Simulation summary

compound, system, theory, remark, q_Bader(molecule) [e], bond length r of the molecule [Å], Δr_max of the host atoms [Å], deformation energy of the glass [eV]
"amorphous SiO2 of ordinary density, built by bond switching", "one HCl molecule, at one cell's lowest site, centred 3.18 Å from the nearest atom of the undisturbed glass, closest contact H to O 1.93 Å, at rest", r2SCAN+rVV10, the glass is a bond-switching model, -0.01, 1.294, 0.05, 0.02
GeS2 (amorphous), "one Cl2 molecule, static geometry at the minimum-energy site of one simulation cell, centre 3.68 Å from the closest atom of the guest-free glass, closest contact Cl···S = 2.65 Å", r2SCAN+rVV10, "a learned potential made the glass; for the intact gas, which may also react with the glass", -0.22, 2.107, 0.15, 0.04